- Zn2CuNi (space group Fm-3m): DFT-r2SCAN reflectance (450 nm) 51 %, reflectance (550 nm) 43 %, reflectance (633 nm) 67 %, reflectance (650 nm) 69 %
- TmPdSn (space group P-62m): DFT-r2SCAN nearest neighbours (Pd–Sn) 2.76 Å, nearest neighbours (Tm–Pd) 3.00 Å
- Zn3Cu2NiHf3 (space group P-62m): DFT-r2SCAN reflectance (450 nm) 56 %, reflectance (550 nm) 58 %, reflectance (633 nm) 56 %, reflectance (650 nm) 56 %
- PtPd3Se8 (space group R-3m): r2SCAN+rVV10 electrons per atom (filled shells, Pd 4d) 8.7, band centre from the Fermi level (filled shells, Pd 4d) -4.19 eV, electrons per atom (filled shells, Pt 5d) 8.4, band centre from the Fermi level (filled shells, Pt 5d) -4.32 eV, electrons per atom (filled shells, Se 4p) 4.3, band centre from the Fermi level (filled shells, Se 4p) -3.36 eV
- Y2RuIn8 (space group P4/mmm): DFT-r2SCAN volume 23.5 Å³/atom
- Al4MgSr (space group P6/mmm): DFT-r2SCAN absorption of a small sphere in water (400 to 700 nm) 13 μm²/μm³, absorption of a small sphere in water (700 to 1350 nm) 5.0 μm²/μm³
- Pt2PdLa2 (space group Immm): DFT-r2SCAN quadrupole coupling size (Pd) 257 MHz, highest NQR line (Pd) 72.2 MHz
- Sn3AuSr (space group Cmmm): DFT-r2SCAN states at the Fermi level per eV per atom of its element (Sr 4d) 0.32, states at the Fermi level per eV per atom of its element (Au 5d) 0.074, states at the Fermi level per eV per atom of its element (Sn 5s) 0.062, states at the Fermi level per eV per atom of its element (Sn 5p) 0.28
- Hf2ZrPd3 (space group P4/mmm): DFT-r2SCAN permittivity at 633 nm (ε1) -9.0, permittivity at 633 nm (ε2) 12
- Li5US5 (space group C2/m): DFT-r2SCAN electron mass (along b) 4.8 m_e, electron mass (at 21° from [101]) 7.2 m_e, electron mass (at 8° from [10−1]) 32 m_e
- In2Ga6Sn (space group P-3m1): DFT-r2SCAN permittivity at 633 nm (ε1) -46, permittivity at 633 nm (ε2) 29
- HfCrCuS4 (space group P2/m): DFT-r2SCAN hole mass (at 4° from [101]) 0.18 m_e, hole mass (at 6° from [10−1]) 1.1 m_e, hole mass (along b) 1.1 m_e